Calculated properties

Formula & System & Functional & Remark & r(C-Hf) at the TS, bond formed [angstrom] & r(Al-F) at the TS, bond formed [angstrom] & Aluminum-carbon distance in the transition-state geometry, for the bond that breaks [angstrom] & Fluorine-hafnium distance in the transition-state geometry, for the bond that breaks [angstrom] & Lower bound on the magnitude of the transition-state imaginary frequency [cm-1] \\
\hline
amorphous HfO2 with 6.7 F per nm² & ligand transfer F* + Al(CH3)3 → CH3* + AlF(CH3)2, which hands CH3 to a top Hf atom (originally bonded to 5 F and 1 O), 1.19 nm² cell & r2SCAN+rVV10 & one patch of a glass that a learned potential made; the surface is metastable, as it has a lower form & 2.33 & 1.79 & 2.56 & 2.15 & 105 \\
(100) HfF4 & ligand transfer F* + Al(CH3)3 → CH3* + AlF(CH3)2, which hands CH3 to a top Hf atom (originally bonded to 6 F), 1.52 nm² cell & r2SCAN+rVV10 & - & 2.24 & 1.77 & 2.74 & 2.13 & 66 \\